## Ag2CdSiS4 [P21]
r²SCAN results
heat of formation: -0.57 eV/atom